Computed values

crystal & space group & method & result \\
\hline
TaNb3O10 & Pm & GGA-PBEsol & density 5.302 g/cm³; mean distance to the nearest neighbour 1.868 Å; lattice constant a 3.928 Å; lattice constant b 3.825 Å; lattice constant c 12.92 Å; β of the conventional cell 90.02 ° \\
RuPd2Bi3 & R-3c & GGA-PBEsol & density 12.12 g/cm³; mean distance to the nearest neighbour 2.752 Å; lattice constant a 7.282 Å; lattice constant c 16.84 Å; mean distance from Ru to its 8 nearest neighbours 2.794 Å \\